First-principles data

Crystal, Space group, System, Method, Result
alpha-Zr, No. 194, +3% biaxial strain parallel to (10-10), MACE-MPA-0 (machine-learned potential), strain energy Es 18.76 meV/atom; mean in-plane stress (negative in compression) 4.204 GPa
cubic spinel Ge3N4, -, -1.5% biaxial strain parallel to (001), r²SCAN, strain energy Es 6.273 meV/atom; mean in-plane stress (negative in compression) -6.938 GPa
Ba2Si, No. 225, "(001) plane strained biaxially by +1.5%, remaining dimensions unchanged", rSCAN, strain energy Es 3.445 meV/atom; mean in-plane stress (negative in compression) 0.838 GPa
HgZnO2, No. 65, "uniaxially strained by +3.6% along [100], zero transverse strain", DFT-LDA, "strain energy Es 6.680 meV/atom; uniaxial stress (+ tensile, − compressive) 4.337 GPa"